Zn2TiO4 (Fd-3m): calculated and measured properties

Formation energy. Calculations give -2.367 eV/atom with r2SCAN+rVV10, -2.152 eV/atom with DFT-PBEsol and -2.32 eV/atom with DFT-r2SCAN. Experiment gives -1652.1 kJ/mol, or -2.4461 eV/atom (formation enthalpy, spinel, 298.15 K).

Lattice constant a. Calculations give 8.436 Å with DFT-r2SCAN. Experiment gives 8.469 Å (β, cubic spinel, prepared at 1500 C) and 8.45 Å (H1_1 (spinel type), diffraction).

Density. Calculations give 5.37 g/cm³ with DFT-r2SCAN. In the lab it is 5.33 g/cm³ (spinel, X-ray density) and 5.32 g/cm³ (spinel, X-ray density).